vapor-phase conversion of SiHF3 and SiH4 into SiH2F2 and SiH3F by exchange of ligands | transition-state theory with Eckart tunneling on PBE0-D3(BJ)//ωB97X-D3(BJ) (remark: not checked against measurements) | log10 of the rate constant in cm³ molecule⁻¹ s⁻¹ (100 °C, high-pressure limit) -36.6 | log10 of the rate constant in cm³ molecule⁻¹ s⁻¹ (200 °C, high-pressure limit) -31.6 | log10 of the rate constant in cm³ molecule⁻¹ s⁻¹ (300 °C, high-pressure limit) -28.2 | log10 of the rate constant in cm³ molecule⁻¹ s⁻¹ (400 °C, high-pressure limit) -25.9
abstraction B(CH3)3(g) + NH2(g) → B(CH2)(CH3)2(g) + NH3(g) | transition-state theory with Eckart tunneling on PW6B95-D3(BJ)//ωB97X-D3(BJ) | log10 of the rate constant in cm³ molecule⁻¹ s⁻¹ (100 °C, high-pressure limit) -14.7 | log10 of the rate constant in cm³ molecule⁻¹ s⁻¹ (200 °C, high-pressure limit) -14.3 | log10 of the rate constant in cm³ molecule⁻¹ s⁻¹ (300 °C, high-pressure limit) -14.0 | log10 of the rate constant in cm³ molecule⁻¹ s⁻¹ (400 °C, high-pressure limit) -13.8
gas-phase ligand exchange TaCp(CO)4 + AlCl3 → TaCl(CO)4 + AlCpCl2 | transition-state theory with Eckart tunneling on PW6B95-D3(BJ)//ωB97X-D3(BJ) (remark: not checked against measurements) | log10 of the rate constant in cm³ molecule⁻¹ s⁻¹ (100 °C, high-pressure limit) -28.3 | log10 of the rate constant in cm³ molecule⁻¹ s⁻¹ (200 °C, high-pressure limit) -24.1 | log10 of the rate constant in cm³ molecule⁻¹ s⁻¹ (300 °C, high-pressure limit) -21.7 | log10 of the rate constant in cm³ molecule⁻¹ s⁻¹ (400 °C, high-pressure limit) -20.6
vapor-phase conversion of BBr3 and SiH2I2 into BBr2I and SiH2BrI by exchange of ligands | transition-state theory with Eckart tunneling on r2SCAN-D4//ωB97X-D3(BJ) (remark: not checked against measurements) | log10 of the rate constant in cm³ molecule⁻¹ s⁻¹ (100 °C, high-pressure limit) -31.0 | log10 of the rate constant in cm³ molecule⁻¹ s⁻¹ (200 °C, high-pressure limit) -27.7 | log10 of the rate constant in cm³ molecule⁻¹ s⁻¹ (300 °C, high-pressure limit) -25.5 | log10 of the rate constant in cm³ molecule⁻¹ s⁻¹ (400 °C, high-pressure limit) -23.9
Ti(CH3)Cl3 + SiF2 → Ti(SiF2CH3)Cl3 (insertion, gas phase) | transition-state theory with Eckart tunneling on r2SCAN-D4//ωB97X-D3(BJ) (remark: the same calculation in ωB97M-V missed its lab check on rates; may be far slower at low pressure) | log10 of the rate constant in cm³ molecule⁻¹ s⁻¹ (100 °C, high-pressure limit) -15.1 | log10 of the rate constant in cm³ molecule⁻¹ s⁻¹ (200 °C, high-pressure limit) -14.9 | log10 of the rate constant in cm³ molecule⁻¹ s⁻¹ (300 °C, high-pressure limit) -14.8 | log10 of the rate constant in cm³ molecule⁻¹ s⁻¹ (400 °C, high-pressure limit) -14.7
abstraction AlCl3(g) + GeH3(g) → AlCl2(g) + GeH3Cl(g) | transition-state theory with Eckart tunneling on PW6B95-D3(BJ)//ωB97X-D3(BJ) | log10 of the rate constant in cm³ molecule⁻¹ s⁻¹ (100 °C, high-pressure limit) -20.8 | log10 of the rate constant in cm³ molecule⁻¹ s⁻¹ (200 °C, high-pressure limit) -19.0 | log10 of the rate constant in cm³ molecule⁻¹ s⁻¹ (300 °C, high-pressure limit) -17.8 | log10 of the rate constant in cm³ molecule⁻¹ s⁻¹ (400 °C, high-pressure limit) -17.0
gas-phase abstraction reaction between Al(N(CH3)2)3 and CH3 producing Al(CH3NCH2)(N(CH3)2)2 plus CH4 | transition-state theory with Eckart tunneling on PW6B95-D3(BJ)//ωB97X-D3(BJ) | log10 of the rate constant in cm³ molecule⁻¹ s⁻¹ (100 °C, high-pressure limit) -15.4 | log10 of the rate constant in cm³ molecule⁻¹ s⁻¹ (200 °C, high-pressure limit) -14.9 | log10 of the rate constant in cm³ molecule⁻¹ s⁻¹ (300 °C, high-pressure limit) -14.5 | log10 of the rate constant in cm³ molecule⁻¹ s⁻¹ (400 °C, high-pressure limit) -14.2
the gas-phase protolysis SiBr3Cl + HCl → SiBr2Cl2 + HBr | transition-state theory with Eckart tunneling on PBE0-D3(BJ)//ωB97X-D3(BJ) (remark: the same calculation in ωB97M-V missed its lab check on rates) | log10 of the rate constant in cm³ molecule⁻¹ s⁻¹ (100 °C, high-pressure limit) -34.2 | log10 of the rate constant in cm³ molecule⁻¹ s⁻¹ (200 °C, high-pressure limit) -29.7 | log10 of the rate constant in cm³ molecule⁻¹ s⁻¹ (300 °C, high-pressure limit) -26.8 | log10 of the rate constant in cm³ molecule⁻¹ s⁻¹ (400 °C, high-pressure limit) -24.7
the gas-phase protolysis BHCl2 + H2 → BH2Cl + HCl | transition-state theory with Eckart tunneling on r2SCAN-D4//ωB97X-D3(BJ) (remark: the same calculation in ωB97M-V missed its lab check on rates) | log10 of the rate constant in cm³ molecule⁻¹ s⁻¹ (100 °C, high-pressure limit) -29.6 | log10 of the rate constant in cm³ molecule⁻¹ s⁻¹ (200 °C, high-pressure limit) -25.8 | log10 of the rate constant in cm³ molecule⁻¹ s⁻¹ (300 °C, high-pressure limit) -23.3 | log10 of the rate constant in cm³ molecule⁻¹ s⁻¹ (400 °C, high-pressure limit) -21.6
Si(CH3)4 + SiHCl → CH3SiHClSi(CH3)2CH3 (insertion, gas phase) | transition-state theory with Eckart tunneling on r2SCAN-D4//ωB97X-D3(BJ) (remark: the same calculation in ωB97M-V missed its lab check on rates; may be far slower at low pressure) | log10 of the rate constant in cm³ molecule⁻¹ s⁻¹ (100 °C, high-pressure limit) -21.1 | log10 of the rate constant in cm³ molecule⁻¹ s⁻¹ (200 °C, high-pressure limit) -19.7 | log10 of the rate constant in cm³ molecule⁻¹ s⁻¹ (300 °C, high-pressure limit) -18.7 | log10 of the rate constant in cm³ molecule⁻¹ s⁻¹ (400 °C, high-pressure limit) -18.0
the gas-phase protolysis GaH2(CH3) + H2 → GaH3 + CH4 | transition-state theory with Eckart tunneling on PW6B95-D3(BJ)//ωB97X-D3(BJ) (remark: the same calculation in ωB97M-V missed its lab check on rates) | log10 of the rate constant in cm³ molecule⁻¹ s⁻¹ (100 °C, high-pressure limit) -29.8 | log10 of the rate constant in cm³ molecule⁻¹ s⁻¹ (200 °C, high-pressure limit) -26.3 | log10 of the rate constant in cm³ molecule⁻¹ s⁻¹ (300 °C, high-pressure limit) -23.9 | log10 of the rate constant in cm³ molecule⁻¹ s⁻¹ (400 °C, high-pressure limit) -22.1
abstraction reaction Ta(CH3O)5 + F → Ta(CH3O)4(HCHO) + HF in the gas phase | transition-state theory with Eckart tunneling on PW6B95-D3(BJ)//ωB97X-D3(BJ) (remark: not checked against measurements; in ωB97M-V at 300 °C it's limited by collisions, so only an upper bound; overstated, as the saddle lies below the reactants) | log10 of the rate constant in cm³ molecule⁻¹ s⁻¹ (100 °C, high-pressure limit) -9.3 | log10 of the rate constant in cm³ molecule⁻¹ s⁻¹ (200 °C, high-pressure limit) -9.2 | log10 of the rate constant in cm³ molecule⁻¹ s⁻¹ (300 °C, high-pressure limit) -9.2 | log10 of the rate constant in cm³ molecule⁻¹ s⁻¹ (400 °C, high-pressure limit) -9.2
the gas-phase protolysis GeH4 + PH3 → GeH3PH2 + H2 | transition-state theory with Eckart tunneling on PW6B95-D3(BJ)//ωB97X-D3(BJ) (remark: the same calculation in ωB97M-V missed its lab check on rates) | log10 of the rate constant in cm³ molecule⁻¹ s⁻¹ (100 °C, high-pressure limit) -45.3 | log10 of the rate constant in cm³ molecule⁻¹ s⁻¹ (200 °C, high-pressure limit) -38.6 | log10 of the rate constant in cm³ molecule⁻¹ s⁻¹ (300 °C, high-pressure limit) -34.0 | log10 of the rate constant in cm³ molecule⁻¹ s⁻¹ (400 °C, high-pressure limit) -30.7
gas-phase ligand-exchange reaction Nb(N(CH3)2)5 + BH3 → NbH(N(CH3)2)4 + BH2N(CH3)2 | transition-state theory with Eckart tunneling on r2SCAN-D4//ωB97X-D3(BJ) (remark: not checked against measurements; in ωB97M-V at 300 °C it's limited by collisions, so only an upper bound; overstated, as the saddle lies below the reactants) | log10 of the rate constant in cm³ molecule⁻¹ s⁻¹ (100 °C, high-pressure limit) -9.2 | log10 of the rate constant in cm³ molecule⁻¹ s⁻¹ (200 °C, high-pressure limit) -9.2 | log10 of the rate constant in cm³ molecule⁻¹ s⁻¹ (300 °C, high-pressure limit) -9.1 | log10 of the rate constant in cm³ molecule⁻¹ s⁻¹ (400 °C, high-pressure limit) -9.1
gas-phase abstraction Mo((CH3)3CN)2Cl2 + H → Mo((CH3)3CN)2Cl + HCl | transition-state theory with Eckart tunneling on PBE0-D3(BJ)//ωB97X-D3(BJ) (remark: not checked against measurements; overstated, as the saddle lies below the reactants) | log10 of the rate constant in cm³ molecule⁻¹ s⁻¹ (100 °C, high-pressure limit) -9.2 | log10 of the rate constant in cm³ molecule⁻¹ s⁻¹ (200 °C, high-pressure limit) -9.5 | log10 of the rate constant in cm³ molecule⁻¹ s⁻¹ (300 °C, high-pressure limit) -9.7 | log10 of the rate constant in cm³ molecule⁻¹ s⁻¹ (400 °C, high-pressure limit) -9.9
the gas-phase abstraction Rh(EtCp)(cod) + H → Rh(cyclo[C(CHCH3)CHCHCHCH])(cod) + H2, cod: 1,5-cyclooctadiene | transition-state theory with Eckart tunneling on r2SCAN-D4//ωB97X-D3(BJ) (remark: not checked against measurements) | log10 of the rate constant in cm³ molecule⁻¹ s⁻¹ (100 °C, high-pressure limit) -9.1 | log10 of the rate constant in cm³ molecule⁻¹ s⁻¹ (200 °C, high-pressure limit) -9.3 | log10 of the rate constant in cm³ molecule⁻¹ s⁻¹ (300 °C, high-pressure limit) -9.5 | log10 of the rate constant in cm³ molecule⁻¹ s⁻¹ (400 °C, high-pressure limit) -9.6
gas-phase activation of SiH2Cl2 by Rh(Me-amd)(CO)2 to give the oxidative addition product RhH(Me-amd)(SiHCl2)(CO)2, Me-amd: N,N'-dimethylacetamidinate | transition-state theory with Eckart tunneling on r2SCAN-D4//ωB97X-D3(BJ) (remark: the same calculation in ωB97M-V missed its lab check on rates; may be far slower at low pressure) | log10 of the rate constant in cm³ molecule⁻¹ s⁻¹ (100 °C, high-pressure limit) -19.8 | log10 of the rate constant in cm³ molecule⁻¹ s⁻¹ (200 °C, high-pressure limit) -18.9 | log10 of the rate constant in cm³ molecule⁻¹ s⁻¹ (300 °C, high-pressure limit) -18.3 | log10 of the rate constant in cm³ molecule⁻¹ s⁻¹ (400 °C, high-pressure limit) -17.9
vapor-phase conversion of SiH2I2 and SiH(CH3)3 into SiH3I and SiI(CH3)3 by exchange of ligands | transition-state theory with Eckart tunneling on r2SCAN-D4//ωB97X-D3(BJ) (remark: not checked against measurements; part of the path wasn't followed, so the barrier may be higher) | log10 of the rate constant in cm³ molecule⁻¹ s⁻¹ (100 °C, high-pressure limit) -32.7 | log10 of the rate constant in cm³ molecule⁻¹ s⁻¹ (200 °C, high-pressure limit) -28.8 | log10 of the rate constant in cm³ molecule⁻¹ s⁻¹ (300 °C, high-pressure limit) -26.3 | log10 of the rate constant in cm³ molecule⁻¹ s⁻¹ (400 °C, high-pressure limit) -24.5
formation of WO(OH)(SH)Cl2 from WO2Cl2 and H2S via gas-phase addition | transition-state theory with Eckart tunneling on PW6B95-D3(BJ)//ωB97X-D3(BJ) (remark: not checked against measurements; may be far slower at low pressure) | log10 of the rate constant in cm³ molecule⁻¹ s⁻¹ (100 °C, high-pressure limit) -22.4 | log10 of the rate constant in cm³ molecule⁻¹ s⁻¹ (200 °C, high-pressure limit) -20.7 | log10 of the rate constant in cm³ molecule⁻¹ s⁻¹ (300 °C, high-pressure limit) -19.5 | log10 of the rate constant in cm³ molecule⁻¹ s⁻¹ (400 °C, high-pressure limit) -18.6
gas-phase reaction Hf(CH3O)(MeCp)2(CH3) + HOSiH2OSiH2OH → Hf(OSiH2OSiH2OH)(CH3O)(MeCp)2 + CH4, path: direct proton transfer from the second OH; second reactant: a molecular model of a pair of neighbouring silanols; surface modeled: silica | transition-state theory with Eckart tunneling on r2SCAN-D4//ωB97X-D3(BJ) (remark: not checked against measurements; overstated, as the saddle lies below the reactants) | log10 of the rate constant in cm³ molecule⁻¹ s⁻¹ (100 °C, high-pressure limit) -18.3 | log10 of the rate constant in cm³ molecule⁻¹ s⁻¹ (200 °C, high-pressure limit) -18.4 | log10 of the rate constant in cm³ molecule⁻¹ s⁻¹ (300 °C, high-pressure limit) -18.4 | log10 of the rate constant in cm³ molecule⁻¹ s⁻¹ (400 °C, high-pressure limit) -18.3
the gas-phase protolysis In(CH3)3 + CH3C(O)OH → In(CH3C(O)O)(CH3)2 + CH4 | transition-state theory with Eckart tunneling on ωB97M-V//ωB97X-D3(BJ) (remark: this method missed its lab check on rates; overstated, as the saddle lies below the reactants) | log10 of the rate constant in cm³ molecule⁻¹ s⁻¹ (100 °C, high-pressure limit) -11.8 | log10 of the rate constant in cm³ molecule⁻¹ s⁻¹ (200 °C, high-pressure limit) -12.5 | log10 of the rate constant in cm³ molecule⁻¹ s⁻¹ (300 °C, high-pressure limit) -12.9 | log10 of the rate constant in cm³ molecule⁻¹ s⁻¹ (400 °C, high-pressure limit) -13.2
reaction of Pt(CH3)2(CO)2 with Si2H6 to form Pt(SiH3)(CH3)(CO)2 and SiH3CH3 in the gas phase | transition-state theory with Eckart tunneling on CCSD(T)//ωB97X-D3(BJ) (remark: not checked against measurements; a far lower saddle may exist; its basis overbinds saddles with such heavy atoms, so the barrier is probably too low) | log10 of the rate constant in cm³ molecule⁻¹ s⁻¹ (100 °C, high-pressure limit) -28.6 | log10 of the rate constant in cm³ molecule⁻¹ s⁻¹ (200 °C, high-pressure limit) -25.8 | log10 of the rate constant in cm³ molecule⁻¹ s⁻¹ (300 °C, high-pressure limit) -24.0 | log10 of the rate constant in cm³ molecule⁻¹ s⁻¹ (400 °C, high-pressure limit) -22.7
the gas-phase protolysis SnCl2 + PH3 → Sn(PH2)Cl + HCl | transition-state theory with Eckart tunneling on r2SCAN-D4//ωB97X-D3(BJ) (remark: the same calculation in ωB97M-V missed its lab check on rates) | log10 of the rate constant in cm³ molecule⁻¹ s⁻¹ (100 °C, high-pressure limit) -22.5 | log10 of the rate constant in cm³ molecule⁻¹ s⁻¹ (200 °C, high-pressure limit) -20.4 | log10 of the rate constant in cm³ molecule⁻¹ s⁻¹ (300 °C, high-pressure limit) -19.1 | log10 of the rate constant in cm³ molecule⁻¹ s⁻¹ (400 °C, high-pressure limit) -18.1
the gas-phase ligand exchange Pt(CH3)Cl(CO)2 + Al(CH3)3 → Pt(CH3)2(CO)2 + Al(CH3)2Cl | transition-state theory with Eckart tunneling on ωB97M-V//ωB97X-D3(BJ) (remark: not checked against measurements; overstated, as the saddle lies below the reactants) | log10 of the rate constant in cm³ molecule⁻¹ s⁻¹ (100 °C, high-pressure limit) -13.6 | log10 of the rate constant in cm³ molecule⁻¹ s⁻¹ (200 °C, high-pressure limit) -14.0 | log10 of the rate constant in cm³ molecule⁻¹ s⁻¹ (300 °C, high-pressure limit) -14.2 | log10 of the rate constant in cm³ molecule⁻¹ s⁻¹ (400 °C, high-pressure limit) -14.4